Computed values

RPBE on rescaled r²SCAN geometries run on CoSi2 (cobalt disilicide) in Fm-3m, (111) cleavage through a layer of substitutional F on Si sites, fluorite-type structure, 2.05 F per nm² or 1 per 4 primitive cells of the plane, neutral cell, cut between atomic planes 1.53 Å apart, with Si outermost on both sides (remark: not checked against measurements) finished: change in rigid work of separation per F atom relative to the pure crystal = -1.64 eV, rigid-block cohesive strength estimated at the separation of maximum traction in r2SCAN = 21.3 GPa, estimated change in peak cohesive stress (σ_max − σ_max,pure)/σ_max,pure at the r2SCAN peak-traction opening = -15.4 %